First-principles data

CH3CH2C/RuSi(110) (CsCl-type, Ru/Si-terminated) by rev-vdW-DF2 => Bader charge on the adsorbate (net) -0.96 e, ΔΦ_ads at an area of 0.97 nm² per adsorbate -0.35 eV, top harmonic vibrational frequency of the adsorbed species 3015 cm^-1
a-SiOC (9 at.% C, H-free, Si42C10O64 supercell), reaction Si-O + H2 → Si-H + H-O of one molecule with one Si-O bond, attack on Si bonded to 4 O, cleaving one typical 1.61 Å bond to O that bridges 2 Si at 121° by transition-state theory on r2SCAN+rVV10 (remark: not checked against measurements; the glass is a bond-switching model; may be several orders of magnitude too high; the attacked bond doesn't fully break; no tunnelling or back reaction) => log10(k/s⁻¹) at 25 °C, with the molecule already next to the bond -30.5, log10 per-bond rate (s⁻¹, equilibrated with 1 bar of gas, 25 °C) -32.1
GaN(10-10) surface terminated by one NH2 per top-layer Ga and one H per top-layer N, reaction N-H* + N-GaMe2* → (N)2GaMe* + CH4 (later ligand exchange; following N-H* + GaMe3 → N-GaMe2* + CH4; the grafted Ga is bonded to one N and one NH2 of the surface), surface cell area 0.99 nm² by r2SCAN+rVV10 (remark: not checked against measurements) => reaction energy to the separated products at the best site found 0.59 eV
bare tungsten(110), reaction [C5H14NSi]* + HfCl4 → Cl* + [C5H14NSi]HfCl3* at a full inhibitor layer of (dimethylamino)trimethylsilane (bound by SiMe3(NMe2) → SiC5H14N* + ½ H2; 2.0 per nm²), 1.48 nm² supercell, gas pressure 10 Pa by transition-state theory on optB88-vdW//r2SCAN+rVV10 (remark: not checked against measurements; from a constrained structure, not a true saddle; the top may be a constrained point on the way into the layer; with estimated vibrations) => base-10 logarithm of the unimolecular rate constant from the adsorbed state in s⁻¹ at 250 °C 3.4
low-density amorphous InGaZnO4 (4.75 g/cm³), O atom (bonded to 2 In and 1 Ga; 2.84 Å from the defect) at an O vacancy holding one H (charge -1; as H on metal; the missing O was bonded to 2 In and 1 Zn; nearest metals Zn at 1.8 Å, In at 2.3 Å, In at 2.3 Å, Ga at 3.2 Å and Ga at 3.7 Å) by DFT (r2SCAN) (remark: such values missed their lab check; a learned potential made the glass; metals trap two of the electrons, and in HSE06 such forms are almost never as stable as charge +1) => ¹⁷O QCC (C_Q) 4.52 MHz, quadrupolar asymmetry 0.11
o-HfO2:Si (Pca2₁, 6.25% of cations) with the dopants filling successive neighbouring cation planes stacked along [010], stress-free Hf30Si2O64 supercell, uniform polarization switching through the Pbcm phase, oxygen passing through the cation planes by r2SCAN+rVV10 (remark: not checked against measurements) => ferroelectric switching barrier 188.8 meV per formula unit, energy difference between the reversed and initial states at fixed dopant positions 7.4 meV per formula unit, ½ΔP on switching, c-axis component 78.1 μC/cm2
NH2 precursor or reactant on an unpassivated β-Mo2N(001) surface, undissociated, 0.69 molecules/nm² by r2SCAN+rVV10 (remark: the surface is metastable, as it has a lower form) => E_def,surf 0.34 eV, deformation energy of the adsorbate 0.03 eV, adsorbate-surface interaction energy E_int at the adsorbed geometry -3.86 eV, change in nonlocal dispersion energy on adsorption -0.17 eV, ΔZPE_ads 0.20 eV, top harmonic vibrational wavenumber of the adsorbate 3541 cm^-1
the reaction Ti(CH3)Cl3* + AlCl3* → Ti(CH3)Cl2* + AlCl4* on Al-terminated γ-TiAl(110) by harmonic transition-state theory on optB88-vdW//rev-vdW-DF2 (remark: the same calculation in rev-vdW-DF2 missed its lab check on barriers; further bonds break past the saddle) => lg(k_f/s⁻¹) at 200 °C, site-normalised, unit coverages 5.0, lg(k_f/s⁻¹) at 300 °C, site-normalised, unit coverages 6.3, lg(k_f/s⁻¹) at 400 °C, site-normalised, unit coverages 7.3, log10 of the reverse rate coefficient in s⁻¹ per surface site at 300 °C, for unit coverages of the reacting species 12.5
NH3 + SiCl(SiH3)3 reaction yielding HCl + Si(NH2)(SiH3)3 in water, undissociated species, c = 1 mol/L, pure H2O as implicit solvent only by LC-ωPBE-D3(BJ)/SMD//B3LYP-D4 (remark: checked against only a few measurements) => reaction Gibbs energy Δ_rG at 25 °C 54.4 kJ mol⁻¹
the reaction MoH2* → MoH* + H* on Si-terminated tetragonal MoSi2(112) by harmonic transition-state theory on rev-vdW-DF2 (remark: this method missed its lab check on barriers; the barrier may be too low, as DFT didn't follow the whole path) => log₁₀ of the forward rate constant k_f (s⁻¹) at 200 °C 6.7, log₁₀ of the forward rate constant k_f (s⁻¹) at 300 °C 7.8, log₁₀ of the forward rate constant k_f (s⁻¹) at 400 °C 8.6, log10 of the reverse rate coefficient in s⁻¹ per surface site at 300 °C, for unit coverages of the reacting species 7.3
bare molybdenum(110), MoO2Cl2 adsorbed on a full inhibitor layer of butanoic acid (bound by nPrCOOH → C4H7O* + O* + ½ H2; 3.9 per nm²), 1.54 nm² surface unit cell by optB88-vdW//r2SCAN+rVV10 (remark: not checked against measurements; it binds more strongly between the inhibitors; the inhibitors move aside, over an unknown barrier) => molecular adsorption energy (negative if bound) -1.16 eV
antiparallel PtS2 homobilayer with the stacking sequence AbC AcB, out-of-plane pressure of 1 GPa, stacking labeled bottom to top, anions in uppercase by rev-vdW-DF2 with spin-orbit coupling (remark: not checked against measurements) => electrostatic potential offset Δφ of the upper layer relative to the lower (averaged over atomic positions) 117.1 mV
amorphous Mo3Al, melt-quenched by r2SCAN on PBEsol geometries (remark: a learned potential made the glass) => DOS at the Fermi level 0.64 states/(eV atom), energy above the Pm-3n crystal 0.414 eV/atom
elementary step cyclo[C(CHCH2)CHCHCHCH]* → cyclo[C(CHCH)CHCHCHCH]* + H* on the Ir(111) surface by harmonic transition-state theory on rev-vdW-DF2 (remark: this method missed its lab check on barriers) => log₁₀ of the forward rate constant k_f (s⁻¹) at 200 °C 6.8, log₁₀ of the forward rate constant k_f (s⁻¹) at 300 °C 8.0, log₁₀ of the forward rate constant k_f (s⁻¹) at 400 °C 8.8, log10 of the reverse rate coefficient in s⁻¹ per surface site at 300 °C, for unit coverages of the reacting species 7.3
freestanding HfO2 membrane with (001) faces and 6 cation layers, derived from the tetragonal P42/nmc polymorph, each surface loses 2 O per 25 Å² cell and gains 2 F per O lost, hkl referred to a 3.6 × 3.6 × 5.2 Å cell by one-shot HSE06 on r2SCAN+rVV10 orbitals and geometries (remark: not checked against measurements) => total energy of the corresponding bulk phase relative to the bulk m-phase (P21/c) 155.5 meV per cation
Si2N2O (Cmc21), vacancy of N, in its lowest form at each charge by DFT (r2SCAN) (remark: not checked against measurements) => lowest principal value of the force dipole tensor at defect charge q = +1, Fermi level at the top of the valence band (positive when it dilates the crystal) -11.3 eV, middle principal elastic dipole moment at charge +1, Fermi level at VBM (sign convention: positive expands the crystal) -7.2 eV, P_max(q = +1, E_F = E_VBM), largest eigenvalue of the elastic dipole tensor (positive = expansion) -2.9 eV
anatase TiO2 supercell of 8 formula units with 2 Sc and 2 Ta substituting for Ti, energetically most favorable arrangement found, stress-free cell (P-1) by r2SCAN+rVV10 (remark: not checked against measurements) => O weight at the valence band maximum (VBM) 0.97, fraction of Ti character at the bottom of the conduction band 0.96
gas-phase ion-pair formation e⁻ + TeMe(NHMe) → TeMe⁻ + NHMe⁺ (rearranged) + e⁻ by r2SCAN-D4//ωB97X-D3(BJ) (remark: not checked against measurements) => 0 K thermochemical threshold energy 6.32 eV
pair of neutral Li and Cl atoms in vacuum, zero of energy at infinitely separated atoms, lowest electronic state obtained by scalar-relativistic Hartree-Fock (remark: not checked against measurements) => interaction potential at an internuclear distance of 0.6 Å 99.29 eV, interaction potential at an internuclear distance of 0.7 Å 63.40 eV, interaction potential at an internuclear distance of 0.8 Å 43.60 eV, interaction potential at an internuclear distance of 0.9 Å 30.98 eV, interaction potential at an internuclear distance of 1 Å 21.31 eV, interaction potential at an internuclear distance of 1.1 Å 13.70 eV
the stacking fault on (1 1 0) with displacement vector 1/4[1 -1 1] in C11b WSi2 by PBEsol + spin-orbit coupling + Landauer transport (remark: the same calculation in r2SCAN missed its lab check on pure metals' clean boundaries; sensitive to the cell, as the crystal has few channels) => area-normalized resistance 21.9 fΩ m², mean electron reflection probability 74.4 %, Landauer conductance divided by cross-sectional area 0.03393 ×10¹⁵ S/m²
amorphous In-Ga-Zn-O (In:Ga:Zn = 3:1:1), O atom (bonded to 2 In and 1 Ga; 2.75 Å from the defect) at interstitial H (charge -1; as a hydroxyl; nearest metals In at 2.5 Å, Zn at 2.7 Å, In at 2.7 Å, In at 2.8 Å and Zn at 3.1 Å) by DFT (r2SCAN) (remark: such values missed their lab check; a learned potential made the glass; it may ionize in a larger cell; metals trap two of the electrons, and in HSE06 such forms are almost never as stable as charge +1) => ¹⁷O QCC (C_Q) 3.10 MHz, quadrupolar asymmetry 0.24
amorphous In-Ga-Zn-O (In:Ga:Zn = 2:1:2), Ga atom (bonded to 4 O; 2.93 Å from the defect) at interstitial H (charge +1; as a hydroxyl; nearest metals Ga at 2.3 Å, Zn at 2.4 Å, Ga at 2.5 Å, Ga at 2.9 Å and In at 3.3 Å) by HSE06 on r2SCAN geometries (remark: such values missed their lab check; a learned potential made the glass; includes a lasting rearrangement of the glass) => ⁷¹Ga quadrupolar coupling constant C_Q 14.5 MHz
a-C:H with 36 at.% H (modeled as C96H54), one HF molecule, bottleneck in one glass model, ring made of 24 carbon atoms, centred 1.69 Å from the nearest unperturbed host atom, closest guest–host contact H–C at 1.76 Å by transition-state theory on r2SCAN+rVV10 (remark: not checked against measurements; the glass is a bond-switching model; uncertain by an order of magnitude or more; a real film may be far more permeable) => log10 permeability coefficient (mol m⁻¹ s⁻¹ Pa⁻¹) for that cell at 200 °C, dilute gas -17.3, log10 permeability coefficient (mol m⁻¹ s⁻¹ Pa⁻¹) for that cell at 400 °C, dilute gas -16.6
additional N atom in a-MoN, one cell, most stable site, distances to neighboring Mo atoms 2.02, 2.04, 2.09 and 2.13 Å, without ZPE correction by PBEsol on rescaled r2SCAN geometries (remark: not checked against measurements; a learned potential made the glass) => solution energy E_s per dissolved atom at the energetically preferred site, from N2 gas -0.59 eV
amorphous SiO2 with a methylated surface, used as a model of SiOCH, having 2.8 Si-CH3 and 1.4 OH per square nanometer, butanal adsorbed, 1.45 nm² supercell, gas pressure 10 Pa by transition-state theory on ωB97M-V//r2SCAN+rVV10 (remark: not checked against measurements; one patch of a glass that a learned potential made; the slab may have a lower form) => log10 θ_eq of the intact molecule at 250 °C, neglecting reactions -5.7
Hf0.5Zr0.5O2:Si (Pca2₁, Si on 6.25% of cation sites), (001) film, -3% biaxial strain, Hf15Zr15Si2O64 SQS cell, homogeneous polarization switching with polar and spacer layers interchanged by DFT-PBEsol (remark: the same calculation in r2SCAN+rVV10 missed its lab check; real films switch at far lower fields) => forward intrinsic coercive field (maximum-slope estimate from the switching path) 16.9 MV/cm, intrinsic E_c from the steepest slope of the path (backward) 14.4 MV/cm
monoclinic (P21/c) ZrO2 with Ti on 12.5% of the cation sites, clamped to the polar phase's (111) plane at -2% biaxial strain, in its own lowest orientation, one quasi-random Zr28Ti4O64 cell by r2SCAN+rVV10 (remark: not checked against measurements; the monoclinic phase is strongly distorted) => mean static dielectric constant at fixed strain 27.6, static permittivity normal to the film at fixed strain, with its long axis at about 55° to the film's normal, its twofold axis at about 55° to the film's normal and the normal within its acute angle 25.6, mean high-frequency relative permittivity 5.06, smallest principal value of ε_r^S (static) 17.5, middle eigenvalue of the static dielectric tensor at fixed strain 28.7, largest principal static ε_r at constant strain 36.6
the intermediate in the aqueous cleavage of the Si-N bond of Si(OH)3-N(CH3)2 (a cluster model of SiCN) by H3PO4, 3 further explicit waters, etchant at 1 mol/L, associative path; at this point: adduct by ωB97M-V/SMD//B3LYP-D4 => Wiberg bond index (WBI) for the Si-N bond to the departing group 0.41, net atomic charge of the silicon centre from intrinsic atomic orbitals 1.84 e, charge of the departing N atom in the intrinsic atomic orbital basis -0.47 e
gas-phase dissociation Fe(C4H6) → Fe + 1,3-C4H6, ligand: butadiene by CCSD(T)//ωB97X-D3(BJ) (remark: not checked against measurements) => dissociation energy at 0 K 0.92 eV
4H-SiC(000-1), with one H on each top C atom by r2SCAN on r2SCAN+rVV10 geometries => ion-clamped dielectric constant in the middle of a thin slab, in the out-of-plane direction 6.6
gas-phase dissociative ionization e⁻ + RhMe(CO)3 → RhMe(CO)2 + CO⁺ + 2 e⁻ by CCSD(T)//ωB97X-D3(BJ) (remark: not checked against measurements) => 0 K thermochemical threshold energy 15.49 eV
α-Al2O3, S_O, overall spin moment 0 μB when the defect charge is +4, 1 μB when it is +3 by DFT (r2SCAN) (remark: it has rearranged away from the named sites; one charge is never the lowest (negative U); an unsure charge correction; the carrier changes its orbital on the way; such barriers missed their lab check, and real ones can be far lower) => non-radiative electron-capture barrier by Marcus theory, starting from charge state +4 0.45 eV, hole capture barrier E_b (classical, CCD, initial charge state q = +3) 0.00 eV, ΔE_b for h⁺ capture (Marcus), initial charge state +3 0.00 eV